DFT results

At the r2SCAN+D4 level, Ag₅Al₃F₁₄ [P4/mnc] shows a bulk modulus B of 64 GPa.
At the r2SCAN level, a neutral O vacancy in Ta3NbO4(AsO4)4 [P4] (O-rich) shows a defect formation energy of 2.41 eV.
According to r2SCAN, Re₇Os (110) [Fm-3m] has a workfunction of 4.55 eV.
At the r2SCAN+U, scaled to measurement level, Li₂Ag₄Ca₃Mg₃F₁₈ [P4/mbm] (ion: Mn2+) shows a Mn²⁺ emission energy (r2SCAN+U) of 2.17 eV.
According to r2SCAN, LiLa3Mg2Ag3As6 [P31m] has a net magnetization of 0.00 μB/atom.
According to HSE06, BiGeSbO6 [P-31c] has an E_f of -1.47 eV atom⁻¹.
At the PBEsol level, Ni₄Cu₁₄Be₁₆TlBi [P4mm] shows a G-modulus of 45 GPa and an elastic modulus of 118 GPa.
At the HSE06 level, kotoite-type manganese orthoborate shows a net magnetization of 0.00 μB/atom.